Calculated properties

| Formula | System | Method | Remark | Relative energy with respect to the ferroelectric Pca2_1 phase [meV per formula unit] |
|---|---|---|---|---|
| Ga-doped tetragonal (P42/nmc) Hf₀.₇₅Zr₀.₂₅O₂ with Ga on 6.25% of cation sites and compensating vacancies on 1.56% of O sites | cell and ions relaxed to zero stress, single Hf₂₃Zr₇Ga₂O₆₃ SQS cell | HSE06 on r²SCAN+rVV10 geometries | the same calculation in r2SCAN+rVV10 missed its lab check; the tetragonal cell is distorted, and is tetragonal only on average | 20.5 |
| monoclinic Hf₀.₅Zr₀.₅O₂, space group P21/c, with Al on 6.25% and W on 3.12% of cation sites | cell and ions relaxed to zero stress, single Zr₁₅Hf₁₄Al₂WO₆₄ SQS cell | HSE06 on r²SCAN+rVV10 geometries | not checked against measurements | -61.0 |
| monoclinic (P21/c) Hf0.75Zr0.25O2 with Ge on 3.12% of the cation sites | stress-free, one quasi-random Hf23Zr8GeO64 cell | DFT-PBEsol | not checked against measurements | -56.1 |
| antipolar orthorhombic (Pbca) HfO₂ co-doped with 3.12 cat.% Al and 3.12 cat.% P | cell and ions relaxed to zero stress, single Hf₃₀AlPO₆₄ SQS cell | HSE06 on r²SCAN+rVV10 geometries | not checked against measurements; a more distorted form of the stress-free polar phase is lower | 2.5 |
| nonpolar orthorhombic Pbcn polymorph of HfO₂ at cation fractions of 3.12% Ba and 3.12% Mo | cell and ions relaxed to zero stress, single Hf₃₀BaMoO₆₄ SQS cell | DFT-PBEsol | not checked against measurements | 29.7 |
| antipolar orthorhombic (Pbca) ZrO₂ co-doped with 3.12 cat.% Sr and 3.12 cat.% W | cell and ions relaxed to zero stress, single Zr₃₀SrWO₆₄ SQS cell | DFT (LDA) | not checked against measurements | -16.1 |
| vacancy-compensated antipolar Pbca-ZrO₂ (6.25 cation% La, 6.25 cation% Sc, 3.12% of O sites vacant) | cell and ions relaxed to zero stress, single Zr₂₈La₂Sc₂O₆₂ SQS cell | HSE06 on r²SCAN+rVV10 geometries | not checked against measurements; a more distorted form of the stress-free polar phase is lower | 1.9 |
| Y-substituted HfO₂ in the tetragonal P42/nmc structure (12.5% of cation sites, filled layer by layer in adjacent planes normal to the polar phase's c axis) with charge-balancing vacancies on 3.12% of the O sublattice | fully relaxed Hf₂₈Y₄O₆₂ supercell | r²SCAN+rVV10 | this method missed its lab check; a more distorted form of the stress-free polar phase is lower; the tetragonal cell is distorted, and is tetragonal only on average | -28.4 |
| tetragonal (P42/nmc) Hf0.25Zr0.75O2 with Ti on 6.25% of the cation sites | stress-free, one quasi-random Zr23Hf7Ti2O64 cell | r²SCAN+rVV10 | this method missed its lab check | 29.4 |
| Si-doped antipolar o-Hf₀.₅Zr₀.₅O₂ (Pbca) with Si on 3.12% of cation sites and 3.12% of O sites vacant without charge compensation | cell and ions relaxed to zero stress, single Zr₁₆Hf₁₅SiO₆₂ SQS cell | r²SCAN+rVV10 | not checked against measurements; an electronic state is unsure | -3.5 |
| non-polar orthorhombic (Pbcn) Hf0.5Zr0.5O2 with Mg on 3.12% of the cation sites and Ta on 6.25% of the cation sites | stress-free, one quasi-random Zr15Hf14Ta2MgO64 cell | HSE06 on r²SCAN+rVV10 geometries | not checked against measurements | 5.8 |
| Y-doped antipolar orthorhombic Pbca Hf₀.₂₅Zr₀.₇₅O₂ with 12.5% Y on the cation sites and 3.12% charge-compensating O vacancies on the O sites | cell and ions relaxed to zero stress, single Zr₂₁Hf₇Y₄O₆₂ SQS cell | r²SCAN+rVV10 | not checked against measurements; a more distorted form of the stress-free polar phase is lower | -20.9 |
| non-polar orthorhombic Hf₀.₇₅Zr₀.₂₅O₂ (space group Pbcn) doped with 6.25 cat.% Al and charge-balanced by oxygen vacancies on 1.56% of oxygen sites | cell and ions relaxed to zero stress, single Hf₂₃Zr₇Al₂O₆₃ SQS cell | HSE06 on r²SCAN+rVV10 geometries | not checked against measurements | 4.6 |
| antipolar orthorhombic (Pbca) ZrO2 with S on 1.56% of the anion sites | stress-free, Zr32O63S cell | DFT (LDA) | not checked against measurements | -15.3 |
| antipolar Pbca phase of HfO₂ with 3.12% cation-site Al and 1.56% anion-site H substitution | cell and ions relaxed to zero stress, single Hf₃₁AlO₆₃H SQS cell | DFT (LDA) | not checked against measurements | -12.2 |
| monoclinic (P21/c) ZrO₂ with Y on 3.12% and Gd on 3.12% of cation sites and compensating vacancies on 1.56% of O sites | cell and ions relaxed to zero stress, single Zr₃₀YGdO₆₃ SQS cell | HSE06 on r²SCAN+rVV10 geometries | not checked against measurements | -53.5 |